Calculated properties

WBa₄O₇ (space group P2₁/c, #14) by HSE06 -> computed band gap 3.92 eV
In₃Zn₂Li₃Se₄S₄ (space group P2₁/m, #11) by HSE06 -> computed band gap 2.36 eV
Hf8Cd2Al2N5 (space group P3m1) by PBEsol -> computed band gap 0.00 eV
Tm3Ni6Si2 (space group Im-3m) by r2SCAN (remark: 4f levels left out) -> computed band gap 0.00 eV
Si₂₅C₂₃ (space group P3m1, #156) by r2SCAN -> computed band gap 1.27 eV
NaLi6MgV8B18F2 (space group P3m1) by r2SCAN -> computed band gap 0.00 eV
MoNbTi (space group P3m1, #156) by PBEsol -> computed band gap 0.00 eV
In30SnMoO32 (space group P4mm) by r2SCAN -> computed band gap 0.00 eV
Nb₁₈Li₁₇CsO₃₆ (space group Pm, #6) by HSE06 -> computed band gap 0.07 eV
Cs8Li4Ga3AlAs8 (space group C2) by HSE06+D3 -> computed band gap 1.81 eV
MoPtMgO₆ (space group P312, #149) by HSE06 -> computed band gap 2.63 eV
SnCd₂GeN₄ (space group I4̄, #82) by HSE06 -> computed band gap 1.24 eV
BTe (space group C2/m, #12) by HSE06+D3 -> computed band gap 1.82 eV
HfTi₂HgC₂Bi (space group R3m, #160) by r2SCAN -> computed band gap 0.00 eV
Cd₂Mg₂OF₆ (space group Fd3̄m, #227) by HSE06 -> computed band gap 4.44 eV
AlCu₂BTe₄ (space group I4̄, #82) by DD-RSH-CAM with spin-orbit coupling -> computed band gap 1.85 eV
bismuth orthoborate (BiBO₃) (space group P2₁/c, #14), start: r²SCAN by GW (G₀W₀@r²SCAN) -> computed band gap 5.12 eV
LiIn2Al2As3Se2 (space group I-4m2) by HSE06 with spin-orbit coupling -> computed band gap 1.72 eV
Sn₂LiNa₃O₆ (space group C2/m, #12) by HSE06 -> computed band gap 4.59 eV
Bi₄GeS₈ (space group F4̄3m, #216) by r2SCAN -> computed band gap 1.45 eV
olivine-type Mg₂SiS₄, start: r²SCAN by GW (G₀W₀@r²SCAN) -> computed band gap 4.93 eV
Zn₂CuTmO₄ (space group P3̄m1, #164) by HSE06 (remark: 4f levels left out) -> computed band gap 2.86 eV
Al₂ScLuO₆ (space group Pmn2₁, #31) by HSE06 -> computed band gap 6.82 eV
Pt₂TlK₃Te₄ (space group C2, #5) by HSE06 -> computed band gap 1.45 eV